{"formula": "Ga5IrSi3O15", "sg": "P21/m", "xc": "HSEsol", "calculated lowest direct bandgap [eV]": 3.04, "calculated energy gap including spin-orbit interaction [eV]": 2.77, "density [g/cm³]": 5.34, "E_hull (compound itself excluded from the hull) [meV/atom]": 52}
{"formula": "Sr7Mg2Sb2Te6", "sg": "P-3m1", "case": "neutral Te vacancy", "xc": "r2SCAN+rVV10", "vacancy-induced change in total magnetic moment [μB]": 0.00}